Simulation summary

r2SCAN+rVV10 gives a single F adatom on the Mo(110) surface a distance to the nearest Mo atom (at the easiest hop's saddle) of 2.11 Å, a height above the clean surface's outermost atom (at the easiest hop's saddle) of 1.65 Å, a Bader charge (at the easiest hop's saddle) of -0.74 e and a magnitude of its Hirshfeld spin moment (at the easiest hop's saddle) of 0.00 μB.

r2SCAN+rVV10 predicts that a single Ru adatom on Mo(1 ML, pseudomorphic)/W(110) (remark: the added element's arrangement is assumed) has a distance to the nearest Mo atom (at its lowest site) of 2.37 Å, a height above the clean surface's outermost atom (at its lowest site) of 1.79 Å, a Bader charge (at its lowest site) of -0.63 e and a magnitude of its Hirshfeld spin moment (at its lowest site) of 0.00 μB.